Within r2SCAN meta-GGA, monoclinic CoRhS4 in #14 is found to have a magnetization M of 0.33 μ_B/atom.
LiV4Ru5 in P4/mmm was studied in r2SCAN meta-GGA, where its magnetization M equals 0.10 μ_B/atom.
Within r2SCAN meta-GGA, monoclinic V2RuRh in #12 is found to have a magnetization M of 0.00 μ_B/atom.
Eu3VO6 in Cmc21 was studied in r2SCAN meta-GGA, where its magnetization M equals 2.00 μ_B/atom.
Within r2SCAN meta-GGA, triclinic Tl6OsF12 in #2 is found to have a magnetization M of 0.11 μ_B/atom.
orthorhombic Ba2CrTe3 in #62 was studied in r2SCAN+rVV10, where its magnetization M equals 0.67 μ_B/atom.
tetragonal Cs2CuBrCl3 in #107 was studied in r2SCAN+U+rVV10, where its magnetization M equals 0.00 μ_B/atom.
tetragonal Fr4RbBr4 in #87 was studied in r2SCAN+rVV10, where its magnetization M equals 0.09 μ_B/atom.